First-principles data

| formula | symmetry | system | method | remark | energy of formation [eV] |
|---|---|---|---|---|---|
| Ti₂WTa₂C₅ | R3m | neutral Ti-on-W antisite, 40-atom cell, chemical potentials of the pure elements | DFT (PBEsol) | - | -2.52 |
| LaTi₂AlO₆ | Pmc2₁ | neutral O vacancy (site 3 of 4), 40-atom cell, chemical potentials of the pure elements | DFT (PBEsol) | - | 6.16 |
| BiSb₅Se₂Te₇ | P3m1 | neutral Te-on-Sb antisite (site 4 of 5), 45-atom cell, chemical potentials of the pure elements | r2SCAN+D3(BJ) | - | 1.20 |
| Zr₂S₃ | R3̄ | neutral Zr vacancy (site 1 of 3), Zr-rich environment, 40 atoms per supercell | PET-OMat-S (machine-learned potential) | - | 1.99 |
| SnPtS₃Te | Cm | neutral S vacancy (site 3 of 6), 24-atom cell, chemical potentials of the pure elements | rVV10 | - | 1.47 |
| CaLaAuSn | F4̄3m | neutral Au-on-Ca antisite, 32-atom cell, chemical potentials of the pure elements | MS1 | doubtful: it includes the strain energy of another functional's geometry | 1.32 |
| Al₆AsSb₅ | Pmm2 | neutral As-on-Al antisite (site 4 of 4), 48-atom cell, chemical potentials of the pure elements | PET-OMat-S (machine-learned potential) | - | 1.29 |
| InGa₃Al₂P₆ | C222 | neutral Ga self-interstitial, 24-atom cell, chemical potentials of the pure elements | hybrid DFT (HSE06) | doubtful: it includes the strain energy of another functional's geometry | 4.25 |